When one impact of a neutral 14.3 eV Xe atom on clean Pt(111) surface (45° off-normal incidence, aimed along a line 1.40 Å from one top-layer Pt atom and 1.12 Å from another, substrate temperature 0 K) is calculated with r²SCAN molecular dynamics (remark: one trajectory, not a mean), the max. Xe depth relative to the highest host atom (positive below, negative above) is -1.51 Å, the r_min(projectile–Pt) over the trajectory is 2.09 Å and the highest single-atom platinum recoil energy in the target is 2.84 eV.